First-principles data

Formula, Space group, Case, Method, Remark, Result
Au3Sb(001), "Pmmn, orthorhombic", -, "BEEF-vdW, on RPBE's structures", -, adsorption energy ΔE_H calculated with the BEEF-vdW functional 0.60 eV; OOH adsorption energy (BEEF-vdW) 3.55 eV; BEEF-vdW adsorption energy difference E_ads(H) − E_ads(OOH) -2.94 eV
Ni3In2O8, C2/m, (001) surface, DFT-r2SCAN, may be polar, surface energy σ 1.24 J/m²
Au2SnO3, P212121, start: HSE06, G₀W₀@HSE06, -, minimum direct energy gap Eg from HSE06-based G₀W₀ 1.30 eV; G0W0 offset of the lowest direct gap above the band gap (HSE06 starting point) 0.00 eV
chalcopyrite SnCdSb2, -, -, "r2SCAN+rVV10, for its lowest face", -, surface energy γ 0.56 J/m²; ionisation energy (IE) for this crystal face 4.80 eV